DFT results

A Br atom (bonded to Hf; Br-Hf 2.56 Å; one of 2 alike) of intact adsorbed HfBr4 on a-SiO2 capped with 2.1 trimethylsiloxy and 2.1 OH groups per nm² (at a coverage of 0.69/nm²) was studied in r2SCAN ΔSCF on r2SCAN+rVV10 geometries (remark: not checked against measurements; one small patch, and a learned potential made the glass; the surface is metastable, as it has a lower form), where its core-level Br 3d5/2 binding-energy shift (relative to Br bonded to Hf in gaseous HfBr4) equals -2.79 eV, its initial-state part of the Br 3d5/2 shift (relative to Br bonded to Hf in gaseous HfBr4) equals -1.99 eV and its final-state (screening) part of the Br 3d5/2 shift (relative to Br bonded to Hf in gaseous HfBr4) equals -0.80 eV.